When a carbon substitutional on oxygen neighboring a gallium substitutional on zirconium in baddeleyite (ZrO2) (charge +1, at a 3-fold site of O, C1 symmetry) is calculated with RPBE at r2SCAN's lattice (remark: the structure may be metastable in r2SCAN), the ⟨d(C–O)⟩ over 2 O neighbors of the defect C is 1.437 Å.